Crystal; Symmetry; Case; Method; Remark; Volume [Å³/atom]
Mn₆RuPtN₂; P4/mmm; +1% isotropic strain within the (110) plane; PBE; doubtful; 11.8